{"compound": "Co5Au2Ga2", "space_group": "I4/mmm", "method": "r2SCAN meta-GGA", "remark": "the magnetic order is undecided", "largest atomic moment [μB]": 2.19, "magnetisation [T]": 0.82, "size of the spin polarisation at Fermi level [%]": 35, "lead of parallel spins over the best other order [meV per magnetic atom]": 1}
{"compound": "Pd7Sc2Nb12Mo8Se8S32", "space_group": "R3m, rhombohedral", "system": "(0001)-oriented surface", "method": "BEEF-vdW, on RPBE's structures", "adsorption energy of O by BEEF-vdW [eV]": 2.67, "adsorption energy of OOH by BEEF-vdW [eV]": 4.82, "adsorption energy of O less that of OOH by BEEF-vdW [eV]": -2.15}
{"compound": "Ta6Ni30Cu6TlTe6", "space_group": "Cmmm", "method": "r2SCAN+rVV10", "magnetic moment [μB/atom]": 0.0}
{"compound": "Ba4Sb2Te", "space_group": "Cc, monoclinic", "system": "(021)-oriented surface", "method": "r2SCAN+rVV10", "surface energy [J/m2]": 0.6}
{"compound": "perovskite SrBiO3", "method": "r2SCAN meta-GGA", "theoretical least direct gap [eV]": 1.44}
{"compound": "Mg2RhTe3", "space_group": "P6_3/mmc, hexagonal", "method": "r2SCAN meta-GGA", "shear modulus [GPa]": 20, "Young's modulus [GPa]": 54}
{"compound": "LiBeVO4", "space_group": "R3, rhombohedral", "method": "DD-r2SCANH", "excess of the least direct gap over the band gap by DD-r2SCANH [eV]": 0.00}
{"compound": "Ni2TiSn", "space_group": "Fm-3m", "method": "r2SCAN meta-GGA", "magnetic moment [μB/atom]": 0.0}
{"compound": "YAl15N16", "space_group": "P-42m, tetragonal", "method": "r2SCAN meta-GGA", "shear modulus [GPa]": 107, "Young's modulus [GPa]": 273}
{"compound": "LaLuB2O6", "space_group": "P-1, triclinic", "method": "r2SCAN+U, at the ground state's structure", "estimated depth of Ce³⁺'s 5d level below the conduction band [eV]": 0.70}
{"compound": "NbGeAs", "space_group": "Pnma", "method": "r2SCAN meta-GGA", "formation energy [eV/atom]": -0.5}
{"compound": "Zr3AlGe2Si3", "space_group": "Cmcm", "system": "(133) surface", "method": "r2SCAN meta-GGA", "surface energy [J/m2]": 1.6}
{"compound": "Co2TaSbO6", "space_group": "P2_1, monoclinic", "method": "r2SCAN+U+rVV10", "bulk modulus [GPa]": 161}
{"compound": "NiAs-type magnesium selenide", "system": "(10-11)-oriented surface", "method": "r2SCAN+rVV10", "surface energy [J/m2]": 0.8}
{"compound": "Pd3Se4", "space_group": "Fd-3m, cubic", "system": "(311)-oriented surface", "method": "r2SCAN meta-GGA", "work function [eV]": 5.4}
{"compound": "CrB-type NbB", "space_group": "Cmcm", "system": "(111) surface", "method": "r2SCAN meta-GGA", "work function [eV]": 4.2, "experimental value": "NbB (Cmcm): work function 3.61 eV (298 K)"}
{"compound": "Mo4Cr4Re4Si23", "space_group": "C2, monoclinic", "method": "r2SCAN meta-GGA", "shear modulus [GPa]": 164, "Young's modulus [GPa]": 396}
{"compound": "YNi4Sn", "space_group": "F-43m", "system": "interstitial C", "method": "r2SCAN meta-GGA", "binding energy of one added C atom [eV]": -0.72, "volume that one added C atom takes up [Å³]": 14.8, "change of the cell's net moment with one C atom added [μB]": 2.04}
{"compound": "gallium antimonate", "space_group": "Pnc2, orthorhombic", "method": "r2SCAN+rVV10", "shear modulus [GPa]": 107, "Young's modulus [GPa]": 277}
{"compound": "PtTe4", "space_group": "P2/m, monoclinic", "system": "(001)-oriented surface", "method": "r2SCAN+rVV10", "surface energy [J/m2]": 0.3}
{"compound": "Ba2BiRhO5", "space_group": "Cmcm, orthorhombic", "method": "r2SCAN+rVV10", "volume [Å³/atom]": 16}
{"compound": "BiMg3Al5Te9", "space_group": "Pm, monoclinic", "method": "HSE06 hybrid DFT", "theoretical least direct gap [eV]": 1.31, "theoretical band gap with spin-orbit coupling [eV]": 1.04}
{"compound": "WPN", "space_group": "P3m1, trigonal", "method": "HSE06 hybrid DFT", "magnetic moment [μB/atom]": 0.0}
{"compound": "Li2Mg5In2O9", "space_group": "Cm, monoclinic", "method": "r2SCAN+rVV10", "density [g/cm³]": 4.79, "energy above competing phases [meV/atom]": 28, "cohesive energy [eV/atom]": 4.94}